At the PBEsol (partly with r2SCAN force constants) + T-matrix and Boltzmann transport level, the Fe(i) defect in 4H-SiC (4H structure, charge state +2, defect density 1e20 cm^-3, orientationally averaged, electron-phonon scattering not included) (remark: the same calculation in r2SCAN missed its lab check on dopants that give free carriers; the defect's scattering is probably a little low) shows a lattice thermal conductivity at room temperature with defect scattering from force-constant changes only (defect mass neglected) of 320 W/m·K.